cubic Rb₃Bi, (110) surface plane, 12.6 Å film by HISS+SOC (remark: doubtful: the gap is so narrow that the bands may be crossed or inverted) -> calculated smallest direct gap 0.117 eV
Pb₄SnS₅ in #12, (100) surface plane, 12.0 Å film by r2SCAN -> calculated smallest direct gap 1.238 eV
Sc₂BiSbO₈ in #65, (010) surface plane, 10.4 Å film by HSE06 -> calculated smallest direct gap 2.066 eV
GaSiO₃ in #162, (112̄0) surface plane, 9.4 Å film by HSE06 -> calculated smallest direct gap 4.758 eV